r²SCAN gives VPtB (001) in #63 (10.2 Å thin film) an avg. NN distance r_NN of 2.065 angstrom, a slab thickness d between the centres of the outermost atoms of 8.835 angstrom and a minimum distance between any two atoms of 1.736 angstrom.
r²SCAN predicts that a Bi substitutional on Pt (Bi_{Pt}) in half-Heusler TiPtGe (25% Bi doping) has a total spin magnetic moment of the cell of 3.094 μ_B and a largest atomic spin magnetic moment of 0.640 μ_B.
r²SCAN gives L12 TaRh3 (111) in #221 (6.7 Å thin film) an avg. NN distance r_NN of 2.659 angstrom, a slab thickness d between the centres of the outermost atoms of 4.347 angstrom and a minimum distance between any two atoms of 2.644 angstrom.
r2SCAN+SOC gives a neutral Pd vacancy (site 4 of 5) in ZrTi3Pd12 in P4/mmm (32-atom cell, from the pure elements) (remark: doubtful: it includes the strain energy of another functional's geometry) a defect formation energy of 2.17 eV.